DFT results

HfTiO4 (I-4m2), +1% biaxial strain in the (110) plane by CHGNet 0.3.0 (machine-learned potential) -> E(ε) − E(0) 1.205 meV atom⁻¹, mean in-plane stress σ_∥ (positive = tensile) 1.526 GPa
PtCo3SiS2 (R-3m), at a pressure of 10 GPa by PBEsol -> volumetric strain -6.252 %
K3TaO8 (I-42m), -1.5% isotropic strain within the (001) plane by r2SCAN+D3(BJ)-ATM -> static k value 9.7
Cs2Ge2Cl3Br3 (Cm), +1.2% isotropic strain within the (001) plane by SevenNet-0 (machine-learned potential) -> E(ε) − E(0) 0.478 meV atom⁻¹, mean in-plane stress σ_∥ (positive = tensile) 0.169 GPa